MoFeAl (I4mm), (100) surface, 7.1 Å film | GGA-PBE (remark: doubtful) | D(E) averaged from about 0.2 eV below to about 0.2 eV above E$_F$ 0.982 states/eV per atom
L12 Ni3Fe (Pm-3m), (111) surface, 4.0 Å film | DFT-LDA | D(E) averaged from about 0.2 eV below to about 0.2 eV above E$_F$ 1.181 states/eV per atom | spin polarisation near the Fermi level -70.68 % | largest atomic spin magnetic moment 2.754 μ_B
fluorite-type CoSi2 (Fm-3m), (110) surface, 9.4 Å film | rev-vdW-DF2 | D(E) averaged from about 0.2 eV below to about 0.2 eV above E$_F$ 0.532 states/eV per atom
WCo(11$\bar{2}$0) surface (P$\bar{6}$m2), d$_{slab}$ = 6.7 Å | GGA-PBE | D(E) averaged from about 0.2 eV below to about 0.2 eV above E$_F$ 1.422 states/eV per atom | spin polarisation near the Fermi level -18.00 % | largest atomic spin magnetic moment 1.104 μ_B
lithium cobalt oxide (P4/mmm) | GGA-PBE (remark: doubtful) | D(E) averaged from about 0.2 eV below to about 0.2 eV above E$_F$ 0.585 states/eV per atom
TaNbRu2 (P2/m), (100) surface, 13.5 Å film | r²SCAN | D(E) averaged from about 0.2 eV below to about 0.2 eV above E$_F$ 0.511 states/eV per atom
Hf2TaS5Se (Cm), sheet, 1 layer | r²SCAN | D(E) averaged from about 0.2 eV below to about 0.2 eV above E$_F$ 0.287 states/eV per atom
PdNi$_2$ (P$\bar{3}$m1) | r²SCAN | D(E) averaged from about 0.2 eV below to about 0.2 eV above E$_F$ 1.195 states/eV per atom | Fermi velocity averaged over the Fermi surface 3.144 10⁵ m/s | spin polarisation near the Fermi level -73.95 % | largest atomic spin magnetic moment 0.925 μ_B